Task: estimate the PBEsol result for a neutral In antisite on the Se site in InZr$_{4}$C$_{2}$Se (space group P$\bar{6}$m2, No. 187) (32 atoms/cell).
Answer: average DOS within approximately ±0.4 eV of the Fermi level 0.299 states/eV per atom